Computed values

Calculations on boundary diffusion of Nb along the Σ13 (431)[1̄11] symmetric tilt GB in body-centered cubic Mo with RPBE (remark: the same calculation in r2SCAN missed its lab check) yield an energy of the substitutional Nb above the most stable state of Nb there of 0.00 eV, an energy of the pair of substitutional Nb and a vacancy on Mo sites above the most stable state of Nb there of 1.53 eV and an energy of the Nb interstitial or interstitialcy above the most stable state of Nb there of 2.13 eV.
With RPBE, we obtain for diffusion of Nb along the fcc Ir Σ5 (210)[001] symmetric tilt GB (remark: the same calculation in r2SCAN missed its lab check) an energy of the substitutional Nb above the most stable state of Nb there of 0.00 eV, an energy of the pair of substitutional Nb and a vacancy on Ir sites above the most stable state of Nb there of 1.03 eV and an energy of the Nb interstitial or interstitialcy above the most stable state of Nb there of 1.49 eV.